1. Ag3RhPt5 [Fmm2]: DFT (r2SCAN) calculated electronic band gap 0.00 eV
2. CsRbHOCl [Cm]: N12 calculated electronic band gap 3.39 eV
3. Fr2SnI4 [I4/mmm]: hybrid DFT (HSE06) calculated electronic band gap 1.45 eV
4. BaPtAuBiSb (010) surface [P21/m], 4.8 Å film: hybrid DFT (HSE06) calculated electronic band gap 0.00 eV
5. Mg6Sn5Bi [Immm]: DFT-LDA calculated electronic band gap 0.00 eV
6. ZrTiS2Se2 [P2/m]: rVV10 calculated electronic band gap 0.00 eV
7. Au5Zn2 (001) surface [C2/c], 7.3 Å film: vdW-DF2 calculated electronic band gap 0.00 eV
8. La2SbTe3 [P4/nmm], (100) surface, 4.4 Å film: DFT-LDA calculated electronic band gap 0.00 eV
9. Cs2ZnSnSe4 [I-42m]: hybrid DFT (HSE06) calculated electronic band gap 2.73 eV
10. Ta2Nb5 [R-3m]: HSE12s calculated electronic band gap 0.00 eV
11. K2Pt [Fm-3m]: GW (G₀W₀@r2SCAN) calculated electronic band gap 2.10 eV
12. Ba3ScTi2O9 [P-3m1]: DFT-LDA calculated electronic band gap 0.00 eV
13. Mn2Ge (10-10) surface [P63/mmc], 7.1 Å film: HISS calculated electronic band gap 0.00 eV
14. In4AlAs2Sb3 [Imm2]: N12-SX calculated electronic band gap 0.51 eV
15. FeRu2B3 [R32]: HISS calculated electronic band gap 0.00 eV
16. TlCdFBr2 [P21/m], 2D sheet, 2 layers: r2SCAN-L calculated electronic band gap 3.52 eV